{"formula": "NaSrHg₂", "sg": "Fm3̄m", "xc": "r2SCAN", "intermediate-to-maximum principal plasma frequency ratio": 1}